α-cristobalite SiO2(101) surface with 4.9 single silanol groups per nm², band of the Si-O stretch of OH bonded to Hf and Si (one mode per cell) at the reacting site before the step O-HfCl3* + H2Se → O-HfCl2(SeH)* + HCl (earlier: HfCl4 binds at O-H and loses Cl as HCl), 1.6 nm² cell; PBEsol; avg. bond length (stretching bonds) 1.685 angstrom
β-Si3N4(0001) with surface densities of 6.0 nm⁻² for NH2 and 6.0 nm⁻² for NH, band of the N-H stretch of hydrogen-bonded NH bonded to two Si (the higher in wavenumber of 2 such; one mode per cell) at the reacting site before the step N-H* + N-Hf(NH2)3* → (N)2Hf(NH2)2* + NH3 (earlier: HfCl4 binds at N-H and loses Cl as HCl, then NH3 replaces the grafted group's Cl with NH2, releasing HCl (three times)), 1.5 nm² cell; r²SCAN+rVV10; avg. bond length (stretching bonds) 1.019 angstrom; k_∥ (Cartesian, interatomic, along the bond) 38.4 eV/Å²; hydrogen-bonded H···N separation 2.09 angstrom
Si(001)-(2×1) surface terminated with hydrogen except at the reaction site, band of the Si-Si stretch of SiH2 bonded to two Si (mixed with the Si-Si stretch of SiH3 bonded to Si; one mode per cell) at the reacting site after the step Si2H6(g) → Si2H5* + H* (at the two atoms of one dimer (bare Si and bare Si)), 2.4 nm² cell; r²SCAN+rVV10 (remark: the product may have lower forms); avg. bond length (stretching bonds) 2.351 angstrom; k_∥ (Cartesian, interatomic, along the bond) 8.4 eV/Å²; share of the assigned vibration in the band 49 %
hydroxylated monoclinic HfO2(-111), with 2.3 terminal OH and 2.3 bridging OH per nm², band of the Al-O stretch of O bonded to Al and two Hf (mixed with the skeletal bend at Hf bonded to six O; one mode per cell) at the reacting site after the step O-H* + AlEt3 → O-AlEt2* + C2H6, 1.3 nm² cell; rev-vdW-DF2 (remark: the product may have lower forms); avg. bond length (stretching bonds) 1.803 angstrom